gaseous WCl2(NH2), name: amidodichlorotungsten by PBE0-D3(BJ)//ωB97X-D3(BJ) (remark: not checked against measurements) -> vertical ionisation energy (VIE) 7.98 eV, EA_vert 0.84 eV
monoclinic HfO2 [P21/c], C on O's site next to Mg on Hf's site, charge +2, on the O site with 3 Hf at 2.04 to 2.14 Å, atom: C with 2 O at 1.31 to 1.34 Å, 1 Mg at 2.34 Å and 2 Hf at 2.41 to 2.61 Å, part of the defect by r2SCAN ΔSCF (remark: such values missed their lab check; less sure, as charge may have moved towards the hole) -> C 1s XPS chemical shift vs. interstitial C (q = +4) -3.47 eV, final-state relaxation contribution to the C 1s BE shift (reference: C interstitial at charge +4) -0.46 eV
gas-phase dissociative ionization e⁻ + Ru(allyl)Br(CO)3 → Ru(allyl)(CO)3 + Br⁺ + 2 e⁻ by r2SCAN-D4//ωB97X-D3(BJ) (remark: not checked against measurements) -> thermochemical threshold E_th(0 K) 14.76 eV
face-centered cubic Pd by RPBE -> ΔV/V relative to rev-vdW-DF2, relaxed cells 5.2 %
the gas-phase dissociative electron attachment e⁻ + GaMe2(dmae) → GaMe(dmae)⁻ + CH3, dmae: 2-dimethylaminoethoxo by r2SCAN-D4//ωB97X-D3(BJ) (remark: not checked against measurements) -> thermochemical threshold E_th(0 K) 2.25 eV
a-SiCN:H with 39 at.% H (modeled as Si36N22C28H54), reaction Si-N + HF → Si-F + H-N of one molecule with one Si-N bond, at one 1.77 Å bond picked for a low transition state, with the attacked Si bonded to 1 H and 3 N, and the leaving N to 1 H and 2 Si at angles of 114° and 126° to the bond by r2SCAN+rVV10 (remark: this method missed its lab check on reaction energies; the glass is a bond-switching model) -> reaction Gibbs energy at 25 °C and 1 bar partial pressure of each gas -0.62 eV, reaction Gibbs energy at 400 °C and 1 bar partial pressure of each gas -0.07 eV, reaction Gibbs energy at 900 °C and 1 bar partial pressure of each gas 0.65 eV
La–Al co-doped polar o-phase ZrO2 (Pca2_1) with La on 3.12% and Al on 3.12% of cation sites, compensated by vacancies on 1.56% of O sites, stress-free, one quasi-random Zr30LaAlO63 cell by DFT (PBEsol) (remark: not checked against measurements) -> mean electronic dielectric constant 5.46
InGaZnO4 [P2/m], Tc on Ga's site, with its cations ordered, net spin 2 μB at charge +2 and 3 μB at charge +1 by DFT (r2SCAN) -> generalized coordinate change ΔQ, charge states +2/+1 2.96 amu^½ Å, maximum displacement of any atom between the q = +2 and q = +1 geometries 0.18 Å